Computed values

Mg3GeO5 (space group P2_1/m) by DFT (r2SCAN) → heat of formation -2.65 eV/atom
VPdCuP2 (space group Pnma) by r²SCAN+rVV10 → heat of formation -0.54 eV/atom